DFT results

[PBE+D3(BJ)] Ba3BiNa3P2 (P-6, hexagonal): formation energy from the elements = -0.78 eV atom⁻¹
[PET-MAD-S 1.6 (machine-learned potential)] Sn3Ge5 (R3m), neutral Sn vacancy (site 1 of 3), 32-atom cell, Ge-rich: formation energy = 2.87 eV
[PBEsol] CaGeSr (Pnma, orthorhombic): formation energy from the elements = -0.63 eV atom⁻¹
[rVV10] C54 TiGe2 (Fddd), Ta substituting for Ti, 25% Ta: DOS within ~0.4 eV of EF = 0.340 states/eV per atom